Simulation summary

r2SCAN predicts that the Ti<sub>2</sub>VGe<sub>2</sub>(100) surface [P4/mbm, No. 127] (slab thickness = 13.1 Å) has an electron work function of 4.0 eV.
r2SCAN predicts that an indium atom occupying a zinc lattice site in ordered Zn<sub>0.5</sub>Cd<sub>0.5</sub>Te [R3m, No. 160] (sublattice concentration 1/7) (remark: doubtful) has a substitutional energy of 0.8 eV.
PBEsol predicts that Pt<sub>4</sub>B [R-3m, No. 166] has a formation energy per atom of -0.1 eV/atom.
HSE06 gives the AlBiS<sub>2</sub>(11-20) surface [R-3m, No. 166] (slab thickness = 7.0 Å) (remark: doubtful: it includes the strain energy of another functional's geometry) a surface energy per unit area of 0.3 J/m2.
HSE06 predicts that In6Al2PtO8 [Fm-3m] has a mass per unit volume of 7.213 g/cm^3, an average nearest-neighbor distance ⟨d<sub>NN</sub>⟩ of 2.018 Å, a lattice parameter a of 9.938 Å and an average nearest-neighbor distance around Al (CN = 4) of 1.818 Å.
PBEsol predicts that a lead atom occupying a silver lattice site in RbKAg<sub>2</sub>Te<sub>2</sub> [P-3m1, No. 164] (sublattice concentration 1/8) (remark: doubtful: the moment doesn't fit the electron count, so bands are partly filled on this k-mesh) has a total magnetic moment per cell of 0.597 μ_B and a largest local magnetic moment (spin contribution) of 0.175 μ_B.
LDA predicts that the FeAsTe(010) surface [P2<sub>1</sub>/c, No. 14] (slab thickness = 9.1 Å) (remark: doubtful: it includes the strain energy of another functional's geometry) has a surface energy per unit area of 1.5 J/m2.
r2SCAN predicts that Na3VBr6 [C2] has a volume of 29 Å³ per atom.
HSE06 gives a slab model of the (010) surface of RuCuO<sub>4</sub> (~9 Å thick ({100} of the parent tetragonal lattice), outermost O replaced by Se) an electron work function of 5.9 eV.
HSE06 gives NbRh [P21/m] a density of states within about 0.2 eV of the Fermi energy of 0.551 states/eV per atom and an average v<sub>F</sub> of 5.960 10⁵ m/s.
HSE06 gives Ir substituting for V in ZrV2O7 [Pa-3] (1 in 8) (remark: doubtful) a computed largest energy gap near the Fermi level of 2.069 eV. When undoped ZrV2O7 (Pa-3) is measured, the optical gap is 2.05 eV (ceramic, 298 K, UV-vis absorption).
HSE06+D3(BJ) gives a sheet of ScTe3 [Cmcm] (1 layer) a computed band gap of 0.0 eV.
vdW-DF-cx predicts that the CrIrNi(010) surface [P2<sub>1</sub>/m, No. 11] (slab thickness = 6.2 Å) (remark: doubtful: it includes the strain energy of another functional's geometry) has a surface energy per unit area of 3.2 J/m2.
LDA gives Be<sub>2</sub>SnPbPAs<sub>3</sub> [P1, No. 1] (remark: doubtful: it includes the strain energy of another functional's geometry) a ΔH<sub>mix</sub> relative to Be<sub>2</sub>Sn<sub>2</sub>PAs<sub>3</sub> (C2) and Be<sub>2</sub>Pb<sub>2</sub>PAs<sub>3</sub> (C2) of 0.912 meV/atom.
PBEsol+DMFT predicts that a germanium atom occupying an aluminum lattice site in FeGa<sub>4</sub>Al [I4/mcm, No. 140] (sublattice concentration 1/4) has a largest long-lived d-shell local moment in the paramagnetic state of 0.476 μ_B and a maximum instantaneous local moment of a d shell of 1.734 μ_B.
r2SCAN gives Ti2Ru3Ga [P4/mmm] a volume of 14 Å³ per atom.
N12 predicts that IrRuPtNiSi<sub>4</sub> [Ima2, No. 46] has a volume of 13 Å³ per atom.
HSE06 predicts that the (100) surface of ZrTiZnGa [I-4m2] (4.1 Å film) (remark: doubtful: it includes the strain energy of another functional's geometry) has a surface energy per unit area of 1.7 J/m2.
AM05 predicts that Al substituting for Ge in SrMn2Ge2 [I4/mmm] (1 in 10) has a density of states within about 0.4 eV of the Fermi energy of 0.816 states/eV per atom, a spin polarization near the Fermi level of -18.99 %, a total magnetic moment per cell of 32.27 μ_B and a largest local magnetic moment (spin contribution) of 3.308 μ_B.
PBEsol gives the Mg<sub>3</sub>Sc<sub>3</sub>CuGe<sub>2</sub>(10-10) surface [P-62m, No. 189] (slab thickness = 6.0 Å) a computed band gap of 0.0 eV.
HSE06 gives a scandium atom occupying a zinc lattice site in zinc telluride [P6<sub>4</sub>22, No. 181] (sublattice concentration 1/12) (remark: doubtful) a total magnetic moment per cell of 0.500 μ_B and a largest local magnetic moment (spin contribution) of 0.155 μ_B.
HSE06 gives the Pt<sub>2</sub>AuZn<sub>6</sub>(010) surface [C2/m, No. 12] (slab thickness = 5.7 Å) (remark: doubtful) a density of states within about 0.2 eV of the Fermi energy of 0.317 states/eV per atom.
HSE06 predicts that a calcium atom occupying a chromium lattice site (12-fold site) in Cr<sub>23</sub>C<sub>6</sub> [Fm-3m, No. 225] (sublattice concentration 1/23) has a density of states within about 0.4 eV of the Fermi energy of 0.465 states/eV per atom.
MVS predicts that the YGe(001) surface [I4<sub>1</sub>/amd, No. 141] (slab thickness = 16.0 Å) has a density of states within about 0.2 eV of the Fermi energy of 0.667 states/eV per atom.